According to LAK with a full core hole on r2SCAN geometries, an O atom (neighbours Ga at 1.90 Å (which has 4 O), Zn at 1.97 Å (4 O), In at 2.16 Å (5 O), In at 2.42 Å (5 O)) in amorphous InGaZnO4 of low density (4.75 g/cm³) (defect-free, quenched sample 5, 1 eV broadening, energy scale calibrated to ZnO's measured peak) (remark: not checked against measurements; a learned potential made the glass) has a maximum cross-section σ_max of the 1st of 3 O K-edge absorption peaks of 0.93 Mb, a σ_peak (O K-edge, 2nd of 3 peaks) of 0.82 Mb and an O K-edge absorption cross section at the 3rd of 3 peaks of 0.64 Mb. According to LAK with a full core hole on r2SCAN geometries, an O atom (neighbours Ga at 1.90 Å (which has 4 O), In at 2.28 Å (5 O), In at 2.34 Å (6 O), In at 2.35 Å (5 O); 2.48 Å from the defect) at an O vacancy (charge 0; the missing O was bonded to 4 In; nearest metals In at 1.7 Å, In at 2.1 Å, In at 2.1 Å, In at 2.3 Å and Ga at 3.3 Å) in a-InGaZnO (In:Ga:Zn = 3:2:1) (1 eV broadening, energy scale calibrated to ZnO's measured peak) (remark: not checked against measurements; a learned potential made the glass) has a maximum cross-section σ_max of the 1st of 2 O K-edge absorption peaks of 0.87 Mb and a σ_peak (O K-edge, 2nd of 2 peaks) of 1.05 Mb. At the LAK with a full core hole on r2SCAN geometries level, an O atom (neighbours Ga at 1.85 Å (which has 4 O), Ga at 1.86 Å (4 O), Ga at 2.04 Å (5 O)) in amorphous Ga-Zn oxide (Ga:Zn = 5:1) (defect-free, quenched sample 7, 1 eV broadening, energy scale calibrated to ZnO's measured peak) (remark: not checked against measurements; a learned potential made the glass) shows a maximum cross-section σ_max of the 1st of 3 O K-edge absorption peaks of 1.21 Mb, a σ_peak (O K-edge, 2nd of 3 peaks) of 0.88 Mb and an O K-edge absorption cross section at the 3rd of 3 peaks of 0.46 Mb. At the r2SCAN with a full core hole level, an O atom (neighbours Ga at 1.84 Å (which has 5 O), Ga at 1.84 Å (4 O)) in a-InGaZnO (In:Ga:Zn = 2:3:1) (defect-free, quenched sample 7, 1 eV broadening, energy scale calibrated to ZnO's measured peak) (remark: not checked against measurements; a learned potential made the glass) shows a maximum cross-section σ_max of the 1st of 4 O K-edge absorption peaks of 1.19 Mb, a σ_peak (O K-edge, 2nd of 4 peaks) of 0.85 Mb, an O K-edge absorption cross section at the 3rd of 4 peaks of 0.54 Mb and an oxygen K-edge X-ray absorption cross section at peak 4 of 4 of 0.46 Mb. At the r2SCAN with half a core hole level, an O atom (neighbours Ga at 1.97 Å (which has 6 O), In at 2.06 Å (5 O), In at 2.22 Å (6 O), Ga at 2.30 Å (5 O); 2.05 Å from the defect) at an O vacancy (charge +2; the missing O was bonded to 2 In and 1 Ga; nearest metals In at 2.2 Å, In at 2.2 Å, Ga at 2.9 Å, In at 3.1 Å and Ga at 3.2 Å) in a-InGaO (In:Ga = 2:1) (1 eV broadening, energy scale calibrated to ZnO's measured peak) (remark: not checked against measurements; a learned potential made the glass) shows a maximum cross-section σ_max of the 1st of 3 O K-edge absorption peaks of 0.98 Mb, a σ_peak (O K-edge, 2nd of 3 peaks) of 0.72 Mb and an O K-edge absorption cross section at the 3rd of 3 peaks of 0.91 Mb. At the r2SCAN with a full core hole level, an O atom (of a hydroxyl; neighbours Zn at 2.06 Å (which has 4 O), In at 2.23 Å (5 O), In at 2.42 Å (6 O); H at 0.978 Å; 0.98 Å from the defect) at interstitial H (charge +1; as a hydroxyl; nearest metals Zn at 2.5 Å, In at 2.7 Å, In at 2.8 Å, In at 3.2 Å and In at 3.2 Å) in amorphous In-Ga-Zn oxide (In:Ga:Zn = 2:1:1) (1 eV broadening, energy scale calibrated to ZnO's measured peak) (remark: not checked against measurements; a learned potential made the glass) shows a maximum cross-section σ_max of the 1st of 2 O K-edge absorption peaks of 1.47 Mb and a σ_peak (O K-edge, 2nd of 2 peaks) of 0.40 Mb. At the r2SCAN with half a core hole level, an O atom (neighbours Ga at 1.90 Å (which has 4 O), Ga at 1.97 Å (5 O), Zn at 2.01 Å (4 O), Zn at 2.12 Å (5 O)) in a-GaZnO (Ga:Zn = 1:1) (defect-free, quenched sample 2, rearranged to a lower form, 1 eV broadening, energy scale calibrated to ZnO's measured peak) (remark: not checked against measurements; a learned potential made the glass) shows a maximum cross-section σ_max of the 1st of 3 O K-edge absorption peaks of 1.23 Mb, a σ_peak (O K-edge, 2nd of 3 peaks) of 1.39 Mb and an O K-edge absorption cross section at the 3rd of 3 peaks of 0.52 Mb. According to r2SCAN with half a core hole, an O atom (neighbours Ga at 1.88 Å (which has 4 O), Zn at 1.99 Å (4 O), Zn at 2.00 Å (4 O), Zn at 2.08 Å (5 O)) in a-GaZnO (Ga:Zn = 1:5) (defect-free, quenched sample 5, 1 eV broadening, energy scale calibrated to ZnO's measured peak) (remark: not checked against measurements; a learned potential made the glass) has a maximum cross-section σ_max of the 1st of 3 O K-edge absorption peaks of 1.26 Mb, a σ_peak (O K-edge, 2nd of 3 peaks) of 1.40 Mb and an O K-edge absorption cross section at the 3rd of 3 peaks of 0.60 Mb. At the LAK with a full core hole on r2SCAN geometries level, an O atom (neighbours Ga at 1.84 Å (which has 5 O), Ga at 1.87 Å (4 O), Zn at 2.33 Å (6 O)) in a-InGaZnO (In:Ga:Zn = 1:2:1) (defect-free, quenched sample 7, 1 eV broadening, energy scale calibrated to ZnO's measured peak) (remark: not checked against measurements; a learned potential made the glass) shows a maximum cross-section σ_max of the 1st of 2 O K-edge absorption peaks of 1.13 Mb and a σ_peak (O K-edge, 2nd of 2 peaks) of 0.94 Mb. According to LAK with a full core hole on r2SCAN geometries, an O atom (neighbours Zn at 1.97 Å (which has 4 O), Zn at 1.99 Å (4 O), Ga at 2.06 Å (5 O), Zn at 2.11 Å (5 O); 2.62 Å from the defect) at an O vacancy (charge +2; the missing O was bonded to 4 Zn; nearest metals Zn at 2.2 Å, Zn at 2.6 Å, Zn at 3.0 Å, Ga at 3.1 Å and Zn at 3.2 Å) in a-GaZnO (Ga:Zn = 1:2) (1 eV broadening, energy scale calibrated to ZnO's measured peak) (remark: not checked against measurements; a learned potential made the glass) has a maximum cross-section σ_max of the 1st of 3 O K-edge absorption peaks of 1.12 Mb, a σ_peak (O K-edge, 2nd of 3 peaks) of 0.66 Mb and an O K-edge absorption cross section at the 3rd of 3 peaks of 0.46 Mb. At the r2SCAN with half a core hole level, an O atom (neighbours Ga at 1.80 Å (which has 4 O), Zn at 1.94 Å (4 O), Zn at 1.98 Å (4 O)) in a-InGaZnO (In:Ga:Zn = 1:3:2) (defect-free, quenched sample 8, 1 eV broadening, energy scale calibrated to ZnO's measured peak) (remark: not checked against measurements; a learned potential made the glass) shows a maximum cross-section σ_max of the 1st of 2 O K-edge absorption peaks of 1.25 Mb and a σ_peak (O K-edge, 2nd of 2 peaks) of 0.47 Mb. At the LAK with a full core hole on r2SCAN geometries level, an O atom (neighbours Zn at 1.96 Å (which has 5 O), In at 2.12 Å (6 O), In at 2.17 Å (6 O), In at 2.42 Å (6 O)) in a-InZnO (In:Zn = 2:1) (defect-free, quenched sample 8, 1 eV broadening, energy scale calibrated to ZnO's measured peak) (remark: not checked against measurements; a learned potential made the glass) shows a maximum cross-section σ_max of the 1st of 4 O K-edge absorption peaks of 0.92 Mb, a σ_peak (O K-edge, 2nd of 4 peaks) of 0.55 Mb, an O K-edge absorption cross section at the 3rd of 4 peaks of 0.88 Mb and an oxygen K-edge X-ray absorption cross section at peak 4 of 4 of 0.41 Mb. At the LAK with a full core hole on r2SCAN geometries level, an O atom (neighbours Zn at 1.92 Å (which has 4 O), Zn at 1.97 Å (4 O), Zn at 2.01 Å (4 O), In at 2.29 Å (6 O)) in a-InGaZnO (In:Ga:Zn = 1:1:2) (defect-free, quenched sample 6, 1 eV broadening, energy scale calibrated to ZnO's measured peak) (remark: not checked against measurements; a learned potential made the glass) shows a maximum cross-section σ_max of the 1st of 2 O K-edge absorption peaks of 1.03 Mb and a σ_peak (O K-edge, 2nd of 2 peaks) of 0.66 Mb. According to LAK with a full core hole on r2SCAN geometries, an O atom (neighbours Ga at 1.83 Å (which has 5 O), Ga at 1.83 Å (5 O), Ga at 2.04 Å (5 O)) in a-InGaO (In:Ga = 1:5) (defect-free, quenched sample 3, 1 eV broadening, energy scale calibrated to ZnO's measured peak) (remark: not checked against measurements; a learned potential made the glass) has a maximum cross-section σ_max of the 1st of 3 O K-edge absorption peaks of 1.32 Mb, a σ_peak (O K-edge, 2nd of 3 peaks) of 0.72 Mb and an O K-edge absorption cross section at the 3rd of 3 peaks of 0.51 Mb. According to r2SCAN with a full core hole, an O atom (neighbours Zn at 1.97 Å (which has 4 O), In at 2.10 Å (5 O), In at 2.13 Å (6 O), Zn at 2.19 Å (5 O)) in a-InGaZnO (In:Ga:Zn = 2:1:3) (defect-free, quenched sample 6, 1 eV broadening, energy scale calibrated to ZnO's measured peak) (remark: not checked against measurements; a learned potential made the glass) has a maximum cross-section σ_max of the 1st of 2 O K-edge absorption peaks of 1.15 Mb and a σ_peak (O K-edge, 2nd of 2 peaks) of 0.39 Mb. According to LAK with a full core hole on r2SCAN geometries, an O atom (neighbours In at 2.05 Å (which has 4 O), In at 2.15 Å (5 O), In at 2.27 Å (5 O); 2.35 Å from the defect) at an O vacancy (charge +2; the missing O was bonded to 2 In and 2 Zn; nearest metals Zn at 2.2 Å, In at 2.5 Å, Zn at 2.6 Å, In at 2.6 Å and Zn at 3.3 Å) in a-InZnO (In:Zn = 1:2) (1 eV broadening, energy scale calibrated to ZnO's measured peak) (remark: not checked against measurements; a learned potential made the glass) has a maximum cross-section σ_max of the 1st of 3 O K-edge absorption peaks of 0.97 Mb, a σ_peak (O K-edge, 2nd of 3 peaks) of 0.66 Mb and an O K-edge absorption cross section at the 3rd of 3 peaks of 0.78 Mb.